First-principles data

According to r2SCAN0, F6 Ir1 K2 (space group P-3m1, No. 164) (remark: doubtful) has a calculated widest DOS gap near the Fermi level EF of 3.249 eV.

According to DFT (PBEsol), a V_Ge (q = 0) center (site 5 of 9) in ordered Sn0.0625Ge0.5625Si0.375 (space group R3m, No. 160) (pure-element reservoirs, 48-atom supercell) (remark: doubtful) has a formation enthalpy of 2.31 eV.